DFT results

DFT-r2SCAN predicts that Ta interstitial migration in trigonal divanadium nitride (space group P-31m) (remark: not checked against measurements) has a true interstitial energy above the ground-state configuration on a host lattice site of 1.09 eV.
RPBE on r2SCAN geometries predicts that Si interstitial migration in tetragonal N$_2$TaTi (space group I4$_1$/amd) (atomically ordered alloy) (remark: not checked against measurements) has a true interstitial energy above the ground-state configuration on a host lattice site of 0.46 eV.
PBEsol on r2SCAN geometries gives Au interstitial migration in hexagonal zirconium boride (space group P6/mmm) (remark: not checked against measurements) a true interstitial energy above the ground-state configuration on a host lattice site of 4.46 eV.
PBEsol on r2SCAN geometries predicts that Ga interstitial migration in cubic ruthenium monosilicide (space group Pm-3m) (remark: not checked against measurements) has a true interstitial energy above the ground-state configuration on a host lattice site of 1.09 eV.